{"compound": "Sr4Mg2Sb3As", "space_group": "Cm", "method": "r2SCAN", "average bond length from Sb to its 2 closest atoms [Å]": 2.931, "average bond length from As to its 2 closest atoms [Å]": 2.707}